{"compound": "B1 indium phosphide", "system": "Ag replacing In, with 3.7% silver", "method": "HSE06", "remark": "doubtful", "near-Fermi-level density of states (DOS, window half-width ≈ 0.4 eV) [states/eV per atom]": 0.330}
{"compound": "scandium copper phosphide ScCu4P2", "system": "(11-20) slab, thickness ≈ 8 Å, indices referred to the ordered cell, Au substituted for the outermost Cu", "method": "HSE06", "work function Φ [eV]": 5.05}